Crystal & System & Theory & Remark & Result \\
\hline
HfSiO$_{x}$N$_{y}$ glass (Hf:Si = 62:38, O:N = 73:27) & - & r²SCAN+rVV10 & a learned potential made the glass & harmonic lattice specific heat C$_{V}$ at 500 K 0.393 J/(g K); harmonic lattice specific heat C$_{V}$ at 600 K 0.411 J/(g K) \\
Zr$_{0.79}$Si$_{0.08}$B$_{0.13}$ glass & - & DFT-r2SCAN & a learned potential made the glass & harmonic lattice specific heat C$_{V}$ at 500 K 0.318 J/(g K); harmonic lattice specific heat C$_{V}$ at 600 K 0.321 J/(g K) \\
Si–C glass (85 at.% Si and 15 at.% C, mass density 2.364 g cm⁻³) & - & r²SCAN+rVV10 & a learned potential made the glass & modulus of elasticity 129.536 GPa; mean nearest-neighbour bond distance 2.240 Å; energy of formation ΔE$_{f}$ 0.271 eV/atom; pressure (−Tr(σ)/3) -2.898 GPa \\
C-Si-N-H glass (16 at.% Si, 14 at.% N and 12 at.% H, balance C, mass density 2.920 g cm⁻³) & - & r²SCAN+rVV10 & a learned potential made the glass; the glass is under strong stress; the alloy has partly unmixed; this method failed its lab check; its conductivities tend to be low & Allen–Feldman κ at 100 K 0.441 W m-1 K-1; Allen–Feldman κ at 150 K 0.763 W m-1 K-1; Allen–Feldman κ at 200 K 1.04 W m-1 K-1; Allen–Feldman κ at 250 K 1.27 W m-1 K-1; Allen–Feldman κ at 400 K 1.71 W m-1 K-1; Allen–Feldman κ at 500 K 1.87 W m-1 K-1 \\
Ge$_{0.13}$Sb$_{0.35}$Te$_{0.25}$Se$_{0.27}$ glass & - & r²SCAN+rVV10 & a learned potential made the glass & dens. 5.52 g/cm^3 \\
Zr$_{0.45}$Ti$_{0.2}$Mo$_{0.06}$Si$_{0.29}$ glass & - & DFT-r2SCAN & a learned potential made the glass; not converged & Seebeck coefficient at room temperature 2.2 uV/K \\
Al$_{0.49}$Si$_{0.32}$P$_{0.19}$O$_{1.85}$ glass & - & r²SCAN+rVV10 & a learned potential made the glass & harmonic lattice specific heat C$_{V}$ at 500 K 0.981 J/(g K); harmonic lattice specific heat C$_{V}$ at 600 K 1.04 J/(g K) \\
Ga$_{0.17}$Sb$_{0.37}$Te$_{0.4}$Se$_{0.06}$ glass & - & r²SCAN+rVV10 & a learned potential made the glass; this method failed its lab check; its conductivities tend to be low & Allen–Feldman κ at 600 K 0.144 W m-1 K-1 \\
SiCaMgO$_{x}$N$_{y}$ glass (Si:Ca:Mg = 72:17:11, O:N = 41:59) & - & r²SCAN+rVV10 & a learned potential made the glass; this method failed its lab check; its conductivities tend to be low & Allen–Feldman κ at 600 K 1.32 W m-1 K-1 \\
amorphous Si76Y17B7 oxide & - & r²SCAN+rVV10 & a learned potential made the glass & mass density ρ$_{m}$ 2.736 g/cm^3; modulus of elasticity 65.676 GPa; mean cation coordination number 4.250; mean nearest-neighbour bond distance 1.771 Å; energy of formation ΔE$_{f}$ -3.066 eV/atom \\
Sb$_{0.35}$Te$_{0.3}$Se$_{0.35}$ glass & - & r²SCAN+rVV10 & a learned potential made the glass & average Born effective charge of Sb 3.50 e; average Born effective charge of Se -2.35 e; average Born effective charge of Te -1.32 e \\
Sr–Ti–O glass (20 at.% Sr, 20 at.% Ti and 60 at.% O) & $\mathrm{O_{i}}$, averaged over sites & DFT-HSE06 & this method missed its lab check; a learned potential made the glass; only 3 of 6 sites gave a value; often inside a band & vertical charge transition level above the VBM, charge 0 to +1 -0.19 eV; 0 → +1 charge transition level below the conduction band bottom, atoms fixed in the relaxed structure of charge state 0 5.05 eV \\
La–O glass (40 at.% La and 60 at.% O) & $\mathrm{Ir_{La}}$ & DFT-HSE06 & this method missed its lab check; a learned potential made the glass; only 2 of 4 sites gave a value & standard deviation over sites of the vertical charge transition level above the VBM, charge 0 to -1 0.25 eV \\
Ta$_{0.67}$Ba$_{0.33}$O$_{2.005}$ glass & - & r²SCAN+rVV10 & a learned potential made the glass; this method failed its lab check; its conductivities tend to be low & Allen–Feldman κ at 100 K 0.293 W m-1 K-1; Allen–Feldman κ at 150 K 0.370 W m-1 K-1; Allen–Feldman κ at 200 K 0.426 W m-1 K-1; Allen–Feldman κ at 250 K 0.468 W m-1 K-1; Allen–Feldman κ at 400 K 0.539 W m-1 K-1; Allen–Feldman κ at 500 K 0.562 W m-1 K-1 \\
amorphous Zr79Si21 & - & DFT-r2SCAN & a learned potential made the glass & mass density ρ$_{m}$ 6.112 g/cm^3; mean coordination number 12.093; mean nearest-neighbour bond distance 3.118 Å; energy of formation ΔE$_{f}$ -0.327 eV/atom \\
Nb$_{0.58}$Si$_{0.19}$Ti$_{0.16}$Ge$_{0.07}$O$_{2.29}$ glass & - & DFT-r2SCAN & a learned potential made the glass & static relative permittivity ε$_{r}$ 16.806 \\